First-principles data

[r²SCAN+rVV10] In2MgP2 (No. 194): volume = 22.5 Å³/atom
[r²SCAN] Al5Ni2Ru3 (No. 10), -0.75% isotropic strain within the (001) plane: lattice constant a = 6.424 Å, lattice constant b = 3.000 Å, lattice constant c = 6.529 Å, density = 7.332 g/cm³, mean distance to the nearest neighbour = 2.502 Å, shortest distance from Ni to its first shell of neighbours = 2.508 Å
[r²SCAN] Mg3Hg2S4Se (No. 160), applied [11-20]–[0001] shear of +3%: mean electron effective mass = 0.16 m_e
[r²SCAN] W3MoPb6O18 (No. 146), at the lattice parameters of Ba6MoW3O18 (remark: doubtful): mean electron effective mass = 6.62 m_e
[PBEsol+DMFT] SnCo2Ni5 (No. 139), P = 5 GPa: largest lasting moment of a d shell in the paramagnet = 1.113 μB, largest instantaneous moment of a d shell = 1.695 μB, mass enhancement of the quasiparticles = 2.398
[r²SCAN] Ta4Hf3N7 (No. 12): density = 14.45 g/cm³, mean distance to the nearest neighbour = 2.196 Å, lattice constant a = 10.32 Å, lattice constant b = 3.128 Å, lattice constant c = 9.689 Å, β of the conventional cell = 93.78 °
[r²SCAN+D3(BJ)] C3H7PO2 (No. 2), P = 1 GPa: hole mass (harmonic mean over directions) = 2.035 m_e
[rev-vdW-DF2] SnS (No. 44), under uniaxial strain of -1% in the [001] direction: longest distance from Sn to its first shell of neighbours = 2.908 Å, mean transverse strain = 0.310 %